DFT results

Task: estimate the r²SCAN+U result for rhombohedral lithium cadmium manganese fluoride (Li2CdMnF6) (R3, No. 146).
Answer: effective density of valence states at 300 K 2.5e+21 per cm³, distance to the next valence band of its spin 0.00 eV and distance to the valence top of the other spin 2.35 eV

Task: estimate the r²SCAN result for cubic Ba2YbCmO6 (Fm-3m, No. 225).
Answer: effective density of valence states at 300 K 1.9e+20 per cm³, distance to the next valence band of its spin 0.05 eV and distance to the valence top of the other spin 0.87 eV